When an O vacancy near the interface of orthorhombic HfO2(100) on amorphous SiO2 (0.4 Å into the orthorhombic HfO2 from interface 2, at a site bonded to 2 Hf) is calculated with hybrid DFT (HSE06) (remark: one site in one model; this method missed its lab check), the (+2/0) charge transition level above the VBM of orthorhombic HfO2 is 4.64 eV, the (+2/0) charge transition level relative to the o-HfO2 CBM, measured downward is 1.39 eV, the Fermi level above the amorphous SiO2 VBM at which charge states +2 and 0 have equal formation energy is 5.06 eV, the depth of the (+2/0) defect level below the conduction band edge of amorphous SiO2 is 2.41 eV, the (0/-2) charge transition level above the VBM of orthorhombic HfO2 is 5.30 eV and the (0/-2) charge transition level relative to the o-HfO2 CBM, measured downward is 0.74 eV.